Calculated properties

Calculations on ordered Sc0.75In0.25N [P4/mmm] (+1% uniaxial strain along [001]) with PBEsol on HSE06 bands+SOC (remark: doubtful) yield an electron mobility parallel to the applied stress at 300 K of 0.101 cm²/Vs, a one-third of the trace of the hole mobility tensor at 300 K of 168.2 cm²/Vs, a longitudinal hole mobility μh (along the stress, T = 300 K) of 19.86 cm²/Vs and a 300 K mobility of holes averaged over directions perpendicular to the stress of 242.3 cm²/Vs.